{"formula": "In2O3(111) (bixbyite, hydroxylated, 3.4 bridging OH per nm²)", "case": "reaction O-H* + SiH2Cl2 → O-SiH2Cl* + HCl (first ligand exchange), 1.78 nm² supercell", "xc": "HSE06-D3(BJ)//r2SCAN+rVV10", "remark": "not checked against measurements; other bonds change too", "reaction energy with reactants and products at infinite separation [eV]": -0.76}
{"formula": "wet-etch step in which HF in water breaks the Mo-O bond of the MoO3 cluster model MoO2(OH)-OMoO2OH", "case": "no extra explicit H2O, [etchant] = 1 M, pathway where the new group coordinates to the metal first", "xc": "B3LYP-D4/C-PCM", "remark": "this method missed its lab check; the metal has fewer neighbors than in many solids, so may react far more easily than its film; the metal may hold too few waters; ωB97M-V's barriers on metals are below measured ones; forms with a further bridge, which can be much lower, were left out", "Gibbs free energy increase at 25 °C between the two points that define the ωB97M-V barrier [kJ mol⁻¹]": 46.5}
{"formula": "amorphous 1:4:1 indium-gallium-zinc oxide", "case": "O atom (neighbours Ga at 1.78 Å (which has 3 O), Zn at 1.94 Å (5 O), Zn at 2.03 Å (5 O); 3.08 Å from the defect) at an O vacancy holding one H (charge 0; as H on metal; the missing O was bonded to 1 In and 2 Ga; nearest metals Ga at 1.7 Å, In at 2.2 Å, Ga at 2.9 Å, Ga at 3.2 Å and Ga at 3.6 Å)", "xc": "r2SCAN", "remark": "not checked against measurements; a learned potential made the glass; it may ionize in a larger cell; this form is never the stable one in HSE06", "¹⁷O Fermi contact term [MHz]": -42.1, "principal value of A(¹⁷O) with the smallest magnitude [MHz]": -25.4, "¹⁷O HFC tensor principal value of intermediate magnitude [MHz]": -25.6, "largest-magnitude ¹⁷O A-tensor principal component [MHz]": -75.4}
{"formula": "Al3Sc", "sg": "Pm-3m", "case": "Cu₃Au-type, simple shear on the (001) plane in the [100] direction, other stress components relaxed", "xc": "r2SCAN", "remark": "past the first instability in r2SCAN", "stiffness of the softest long-wavelength acoustic mode at a shear strain of 24.5% [GPa]": 7.4, "stiffness of the softest long-wavelength acoustic mode at a shear strain of 28% [GPa]": 3.9}
{"formula": "an extra Li atom in amorphous Ru50Ti50", "case": "relaxed from the largest voids, mean over sites", "xc": "r2SCAN", "remark": "not checked against measurements; a learned potential made the glass; some hops don't start from their lowest state", "solution energy at the easiest hop's saddle against bulk Li [eV]": 1.40}
{"formula": "reactant complex of the gas-phase silylation Cu(acac)2 + SiHCl3 → Cu(SiCl3)(acac) + Hacac", "case": "doublet; Hacac: acetylacetone (enol), acac: acetylacetonate", "xc": "PBE0-D3(BJ)//ωB97X-D3(BJ)", "remark": "not checked against measurements", "relative enthalpy ΔH at 298 K (isolated reactants taken as zero) [kJ mol⁻¹]": -26.1}
{"formula": "an O vacancy holding one H in amorphous Sn-Zn oxide (Sn:Zn = 1:1)", "case": "mean over sites", "xc": "HSE06 + transition-state theory with r2SCAN prefactors", "remark": "a learned potential made the glass; not checked against measurements; in r2SCAN it would probably ionise first at some sites", "log10(rate/s⁻¹) at T = 100 °C, hydroxyl formation from H bound to metal, lowest-barrier hop, defect charge +1": 1.7, "log10(rate/s⁻¹) at T = 250 °C, hydroxyl formation from H bound to metal, lowest-barrier hop, defect charge +1": 5.0, "log10(rate/s⁻¹) at T = 400 °C, hydroxyl formation from H bound to metal, lowest-barrier hop, defect charge +1": 6.9}
{"formula": "elementary step HfH(NH2)Cl* → Hf(NH2)Cl* + H* at the Hf/N-terminated (100) surface of HfN", "xc": "r2SCAN+rVV10//rev-vdW-DF2", "remark": "the same calculation in rev-vdW-DF2 missed its lab check", "forward barrier E_a,fwd, referenced to the adsorbed reactant [eV]": 0.73}
{"formula": "4H-SiC", "case": "Si-site Ti paired with Si-site Be, 4H polytype, charge -1, spin 1/2, on the hexagonal site of Si and the quasi-cubic site of Si, about C1 symmetry, nucleus: Si with 4 C at 1.86 to 1.90 Å, 1.86 Å from the atom with the most spin, the 3rd highest in isotropic coupling's size of 3 such", "xc": "PBEsol on HSE06 geometries", "remark": "the isotropic part lacks core polarization", "²⁹Si Fermi contact term [MHz]": 15.7, "silicon-29 dipolar hyperfine coupling constant (A∥ − A_iso)/2 [MHz]": 0.15}
{"formula": "amorphous HfO2 bearing 6.7 fluorine atoms per square nanometer", "case": "surface Hf atom (bonded to 3 O and 4 F, and to Cl of the adsorbate; 2.7 Å below the adsorbate-free surface's top heavy atom) beside intact adsorbed HCl, coverage 0.84 × 10¹⁴ cm⁻²", "xc": "HSE06 ΔSCF on r2SCAN+rVV10 geometries", "remark": "its lab check passed, but had no case like this; one small patch, and a learned potential made the glass; the surface is metastable, as it has a lower form; at best metastable, as a reacted form is lower; less sure for a transition metal in a compound", "Hf 4f7/2 core-level shift with respect to the substrate line [eV]": 0.97}
{"formula": "free-standing α-Al2O3(0001) slab (corundum, R-3c) with 7 cation layers", "case": "1 substitutional Sc on Al sites per 78 Å² cell, first cation layer, no adsorbates, 2×2 in-plane supercell, hkl relative to a 4.8 Å × 4.8 Å × 13.0 Å cell", "xc": "LDA on r2SCAN+rVV10 geometries", "remark": "not checked against measurements", "solution energy (taking up bixbyite Sc2O3 and giving off corundum) [eV per Sc]": 0.307, "doping-induced change in the vacuum level difference (dopant-side surface minus opposite surface) [eV]": -0.87}
{"formula": "zinc-blende InP", "sg": "F-43m", "case": "Cd on In's site next to a vacancy of P, charge +2, atom: P with 1 Cd at 2.48 Å and 3 In at 2.53 to 2.57 Å, 2.5 Å from the defect", "xc": "HSE06 ΔSCF on r2SCAN geometries", "remark": "such values missed their lab check, which had only other elements; one k-point can split like atoms by about 0.3 eV", "P 2p XPS chemical shift relative to the defect-free host [eV]": 0.23}